[DD-r2SCAN] indium phosphide, Ni(In), charge-state-specific ground-state geometry: diagonal component of the isotropic elastic dipole tensor, P_11 = P_22 = P_33 (charge state 0, positive for lattice expansion) = -8.5 eV
[DFT-HSE06] zinc-blende ZnS (F-43m), Sc on Zn's site, in its lowest form at each charge (remark: not checked against measurements): isotropic elastic dipole in charge state +1 with the Fermi level at the VBM (positive for lattice expansion) = 6.0 eV
[DFT-r2SCAN] aluminum arsenide, V(Al)–Ga(Al) pair, lowest-energy structure on the migration pathway (remark: a rival form or path lies close; not checked against measurements): isotropic elastic dipole in charge state -3 with the Fermi level at the VBM (positive for lattice expansion) = -4.0 eV
[DFT-r2SCAN] zinc-blende GaSb (F-43m), vanadium (V, which isn't a vacancy) on Ga's site, in its lowest form at each charge (remark: not checked against measurements): diagonal component of the isotropic elastic dipole tensor, P_11 = P_22 = P_33 (charge state 0, positive for lattice expansion) = 0.9 eV